Computed values

Formula, Case, Theory, Remark, Log10 of the rate constant of the reaction from the adsorbed state in s⁻¹ (250 °C)
amorphous SiO2 with 4.1 OH per nm², "reaction [C5H13O2Si]* + Mo(PhEt)2 → [C5H13O2Si]Mo(PhEt)* + PhEt (Mo(PhEt)2 = bis(ethylbenzene)molybdenum) at a full inhibitor layer of trimethoxy(propyl)silane (bound by Si(nPr)(OMe)3 + H* → SiC5H13O2* + CH4O; 2.8 per nm²), less one molecule per cell,, 1.45 nm² cell, gas at 10 Pa", transition-state theory on rev-vdW-DF2//r2SCAN+rVV10, "not checked against measurements; from a constrained structure, not a true saddle; one patch of a glass that a learned potential made; the constraint may raise the top; the slab has a lower form; with estimated vibrations", -15.1
a-Si₃N₄ slab terminated by NH₂ (4.3 nm⁻²) and NH (4.3 nm⁻²), "reaction [C5H7O2]* + Hf(OiPr)4 → OiPr* + [C5H7O2]Hf(OiPr)3 (Hf(OiPr)4 = tetraisopropoxohafnium) at a full inhibitor layer of acetylacetone (enol) (bound by Hacac + NH2* → C5H7O2* + NH3; 3.4 per nm²), less one molecule per cell,, cell footprint 1.16 nm², gas pressure set to 10 Pa", transition-state theory on ωB97M-V//r2SCAN+rVV10, not checked against measurements; crowded by its periodic images; its edge-sharing tetrahedra may be unusually reactive; one patch of a glass that a learned potential made; the slab has a lower form; with estimated vibrations, -15.3